Computed values

Q: What does r²SCAN+rVV10 give for a neutral vacancy on the S sublattice in monoclinic Li2Pb2S3 in No. 12?
A: The change of the net moment by a vacancy is 0.00 μB.

Q: What does r²SCAN give for a neutral O vacancy in SrOsO3 in Pnma?
A: The change of the net moment by a vacancy is -0.08 μB.

Q: What does r²SCAN give for a neutral vacancy on the N sublattice in hexagonal Hf4SiN3 in No. 194?
A: The change of the net moment by a vacancy is 0.00 μB.

Q: What does r²SCAN give for a neutral vacancy on the O sublattice in albite NaAlSi3O8?
A: The change of the net moment by a vacancy is 0.00 μB.

Task: estimate the r²SCAN+U result for a neutral W vacancy in LiMnW2O8 in C2/c.
Answer: change of the net moment by a vacancy -2 μB

Task: estimate the r²SCAN result for a neutral Zn vacancy in ZnSiAsP in I212121.
Answer: change of the net moment by a vacancy 0.00 μB

Task: estimate the r²SCAN+rVV10 result for a neutral Cd vacancy in Mg4CdSe5 in P3m1 (remark: unsure).
Answer: change of the net moment by a vacancy 0.00 μB

Task: estimate the r²SCAN+rVV10 result for a neutral vacancy on the Ag sublattice in rhombohedral Nd2AgSe in No. 166 (remark: 4f moments left out).
Answer: change of the net moment by a vacancy 0.00 μB

Q: What does r²SCAN+rVV10 give for a neutral Zn vacancy in RbZnScTe3 in Cmcm?
A: The change of the net moment by a vacancy is 0.00 μB.

Q: What does r²SCAN+rVV10 give for a neutral vacancy on the Zn sublattice in orthorhombic Mg2CdZnS4 in No. 31?
A: The change of the net moment by a vacancy is 0.00 μB.

Task: estimate the r²SCAN result for a neutral vacancy on the Zn sublattice in tetragonal CePd2Zn9 in No. 141.
Answer: change of the net moment by a vacancy 0.04 μB

Q: What does r²SCAN give for a neutral vacancy on the Ba sublattice in hexagonal BaPt3Ga2 in No. 191?
A: The change of the net moment by a vacancy is 0.00 μB.